Calculated properties

According to r2SCAN, carbon-site erbium in 4H-carborundum (site 2a, first coordination shell 4 × Si, average site–Si distance 1.89 Å) has a r_min(Er–C), charge state q = +5 of 2.46 Å, an off-center displacement of Er (charge state +5) of 1.03 Å, a r_min(Er–C), charge state q = +4 of 2.46 Å, an off-center displacement of Er (charge state +4) of 1.03 Å, a r_min(Er–Si), charge state q = +3 of 2.33 Å and an off-center displacement of Er (charge state +3) of 1.02 Å.